Simulation summary

HfO2/SiO2 gate stack on Si0.75Ge0.25(001) biaxially strained to Si, O atom (bonded to 2 Si at 1.65 to 1.66 Å with an angle of 144°; 3.3 Å from the defect's centre; 2.8 Å into the amorphous SiO2 from the SiO2/HfO2 interface nearest the channel's lower face) at a Si dangling bond (backed by two Ge and one Si) with added S (charge -1; 0.2 Å into the Si0.75Ge0.25 from the Si0.75Ge0.25/SiO2 interface at the channel's lower face) in a stack by HSE06 (remark: one small model of the interface; the alloy is an ordered stand-in) -> intrinsic-atomic-orbital (IAO) charge of O (ground state) -0.90 e